Computed values

[r²SCAN] WTiP₂ [Imm2], (112) surface: E_surf = 2.11 J m⁻²
[r²SCAN] BiBaKO₄ [P4/nmm]: crystallographic density Dx = 6.13 g cm⁻³, energy above the lowest-energy combination of other phases = 20 meV per atom, energy of cohesion = 4.18 eV/atom
[r²SCAN] GeMoO₄ [C2/m], (11-1) surface: E_surf = 0.94 J m⁻²
[r²SCAN] pseudobrookite-type TiSc₂O₅: cell volume per atom = 12.5 Å³ per atom
[r2SCAN+U] Ni7(TeO3)6Cl2 [R-3]: elastic shear modulus = 22 GPa, E-modulus = 59 GPa
[HSE06] CdAg₂SiTeS₃ [Cm]: formation energy = -0.47 eV/atom
[r²SCAN] orthorhombic molybdenum nickel boride: bulk modulus K = 316 GPa
[r2SCAN+U] Rh₂MnO₄ [Fd-3m]: bulk modulus K = 189 GPa